Q: What does r2SCAN+rVV10 give for IrO(NO3)2 (C2/c)?
A: The volume is 11 Å³ per atom.

Task: estimate the r²SCAN result for orthorhombic Ca3O2 (Cmcm).
Answer: volume 20 Å³ per atom

Task: estimate the r²SCAN result for orthorhombic RhPt3O5 (Pmm2).
Answer: volume 13 Å³ per atom

Q: What does r2SCAN+U give for LaNiO2 (C2/m)?
A: The volume is 18 Å³ per atom.

Q: What does r²SCAN give for monoclinic Ru3Al4O12 (P21/c)?
A: The density is 5.60 g/cm³, the cohesive energy is 5.83 eV/atom and the states at Fermi level is 0.199 per eV per atom.

Task: estimate the r2SCAN+rVV10 result for triclinic Cu4BiO3 (P-1) (spin-restricted).
Answer: density 8.07 g/cm³, cohesive energy 4.10 eV/atom and states at Fermi level 0.056 per eV per atom

Task: estimate the r2SCAN+U result for orthorhombic HfFeNiO5 (Pbca).
Answer: volume 11 Å³ per atom

Task: estimate the r2SCAN+DMFT at 600 K with a fixed double counting result for hexagonal Mn3Mo2Ge (P63/mmc) (double counting: fixed, bands: r2scan, kelvin: 600).
Answer: magnetic ions' share of the states at the poorer edge of the gap by DMFT, taken as 0 if there is no gap or a wide band sets it 0.00 %